Calculated properties

r2SCAN gives a neutral interstitial hydrogen atom (Hᵢ) in chalcopyrite BeSiN₂ (32-site supercell, all Δμ = 0 relative to the elemental phases) a formation energy of 3.63 eV.
MACE-MPA-0 (machine-learned potential) gives Si₃Ge₂Sn [P3m1] an elastic constant C44 of 28.75 GPa.